Computed values

## Ir(CH2CHCH2)3 adsorbed on Ir(211) already carrying 2.2 CH2CHCH2 adsorbates per square nanometre, slab area 1.82 × 10⁻¹⁴ cm² per cell
rev-vdW-DF2 results
remark: a rough estimate, and no saddle; the path's top lies elsewhere
energy barrier for the molecule to penetrate the adlayer, relative to the gas phase: 0.86 eV